trigonal C1 N3 Nb2 Ta2 (P-3m1), (11-20) surface, 4.6 Å thick layer / r2SCAN+SOC (remark: doubtful: it includes the strain energy of another functional's geometry) / surface formation energy 2.6 J/m2
MgFe2O4 (P2/m), Cd substituting for Fe, 1 in 8 / PBEsol / total spin magnetic moment of the cell 4 μ_B / maximum site-projected spin moment 3.371 μ_B
trigonal Ag3 In4 Sn1 (P3m1), neutral Sn-on-Ag antisite (SnAg) (site 1 of 3), 32-atom simulation cell / PBEsol / density of electronic states g(E) within roughly 0.4 eV on either side of the Fermi level 0.400 states/eV per atom
monoclinic Be1 Na1 P3 Zn3 (Cm) / HSE06 / computed band gap 1.0 eV
tetragonal La1 Pt2 Zn2 (P4/mmm) / r2SCAN / length of lattice vector a 4.158 Å / lattice constant c 5.667 Å
TiAl3-type Pd3In, Ni at the Pd position (NiPd) (site 1 of 2), 1-in-24 replacement / r2SCAN+rVV10 / density of electronic states g(E) within roughly 0.4 eV on either side of the Fermi level 0.536 states/eV per atom
trigonal In2 La2 Ni1 Pt3 (P3m1), (11-20) surface, 9.1 Å thick layer / r2SCAN / surface formation energy 1.1 J/m2
B2 TiRu / MS-PBEl / density of electronic states g(E) within roughly 0.4 eV on either side of the Fermi level 0.241 states/eV per atom
orthorhombic Cu10 Sr1 Zr1 (Pmmm), neutral interstitial H atom (H_i), 24-atom supercell, elemental reference states / HSE06 (remark: doubtful: it includes the strain energy of another functional's geometry) / defect formation enthalpy ΔHf -0.3 eV
tetragonal Au1 Pt2 Zn3 (P4/mmm) / PBEsol / atomic volume 14 A^3/atom
monoclinic Cd3 Hg3 Mg1 Te7 (Cm), neutral Te vacancy defect (VTe) (site 5 of 7), 42-atom supercell, elemental reference states / r2SCAN (remark: doubtful: it includes the strain energy of another functional's geometry) / defect formation enthalpy ΔHf 2.3 eV
trigonal O6 Pb1 Sr1 Te1 (P312), neutral Pb self-interstitial (Pb_i), 27-atom supercell, elemental reference states / rev-vdW-DF2 (remark: doubtful: it includes the strain energy of another functional's geometry) / defect formation enthalpy ΔHf 0.9 eV
CdHgZn3Te5 (R3m), (11-20) surface, 6.6 Å film / PBEsol / surface formation energy 0.3 J/m2
monoclinic ordered W0.6Mo0.4S1.2Se0.8 (Cm) / HISS (remark: doubtful) / effective mass of electrons 0.59 m_e
monoclinic C2 Cr1 Sc2 (C2/m), (001) surface, 22.0 Å thick layer / r2SCAN / density of electronic states g(E) within roughly 0.2 eV on either side of the Fermi level 0.593 states/eV per atom
In2Al5P3Sb4 (R3m) / r2SCAN / computed largest eigenvalue gap in the neighborhood of the Fermi level 0.224 eV / computed highest occupied to lowest unoccupied eigenvalue gap 0.224 eV
tetragonal Al8 Cr1 (I4/mmm), (001) surface, 3.9 Å thick layer / PBEsol / surface formation energy 1.3 J/m2
tetragonal ordered Si0.5Ge0.5 (P-4m2), Sn at the Ge position (SnGe) (next to 2 Ge and 2 Si), 1-in-32 replacement / GW (G₀W₀@r2SCAN) / computed largest eigenvalue gap in the neighborhood of the Fermi level 0.698 eV / computed highest occupied to lowest unoccupied eigenvalue gap 0.698 eV [experimental value: Si0.5Ge0.5 (alloy, amorphous): optical gap = 1.43 eV (film, hydrogenated a-Si,Ge:H, about 50 at.% Ge, magnetron sputtered, Tauc plot)]
tetragonal Mg1 Rh5 Ti4 (P4/mmm) / r2SCAN / atomic volume 15 A^3/atom
tetragonal ordered YOBr0.5I0.5 (P4mm), isolated sheet, 2-layer / rVV10 / hole effective mass mh* harmonically averaged over directions 0.503 m_e
monoclinic gadolinium pyrogermanate (C2/m) / PBEsol (remark: doubtful) / hole effective mass mh* harmonically averaged over directions 2.252 m_e
Ge7Sb (R3m) / LDA (VWN) (remark: doubtful: the k-mesh, or the interpolation on it, may be too coarse) / density of electronic states g(E) within roughly 0.4 eV on either side of the Fermi level 0.597 states/eV per atom
sulphotsumoite (Bi3Te2S), Cl at the Te position (ClTe) (6-fold site), 1-in-12 replacement / LDA (remark: doubtful) / total spin magnetic moment of the cell 0.002 μ_B / maximum site-projected spin moment 0.000 μ_B
cubic P1 Pd1 Sr1 (P213) / r2SCAN / length of lattice vector a 6.425 Å